Calculated properties

[TASK] BiAlO₃ (R3c, #161), at the lattice parameters of InAlO₃: calculated direct band gap = 4.105 eV
[PET-OMat-S (machine-learned potential)] FeHfF6 (R-3m) (remark: without LO-TO splitting): highest Γ-point phonon frequency = 635 cm-1
[LDA] Rb₂AlF₆ (P-3m1, #164), at the lattice parameters of K₂AlF₆: electronic density of states near the Fermi level (within about 0.2 eV) = 1.531 states/eV per atom
[PET-OMAD-S (machine-learned potential)] InGa₂P₃ (Cmc2₁, #36): atomic volume = 22 A^3/atom
[mBEEF] MoNi₂P₂ (P-3m1, #164) (remark: doubtful: the average over energy may be far from the value at the Fermi level itself, and can even change the other way): electronic density of states near the Fermi level (within about 0.2 eV) = 0.295 states/eV per atom
[r2SCAN+rVV10] MoTlOCl₄ (C2, #5), biaxially strained by +1.5% in the (100) plane, cell otherwise fixed: total magnetic moment per atom = 0.1 μB per atom
[vdW-DF3-opt1] YTaSb (P4/nmm): atomic volume = 23 A^3/atom
[HISS] TiTaCu₄ (Immm, #71): electronic density of states near the Fermi level (within about 0.4 eV) = 0.295 states/eV per atom
[HSE06+D3(BJ)] GaAsSiS (P3m1, #156): calculated direct band gap = 2.043 eV, reciprocal of the direction-averaged inverse hole effective mass = 0.318 m₀
[r²SCAN] In₄NP₂As (R3m, #160), under 8 GPa pressure: volume strain εV = -8.705 %
[r²SCAN] GaAl2PSb2 (P3m1), +3.6% biaxial strain in the (0001) plane: energy relative to the unstrained structure = 25.42 meV/atom, avg. in-plane stress (+ = tension) = 4.049 GPa
[PET-OMAD-S (machine-learned potential)] Cu₂InGaS₄ (I-4, #82), -0.75% axial strain in the [110] direction: softest optical mode frequency at q = 0 (negative if unstable) = 67.41 cm-1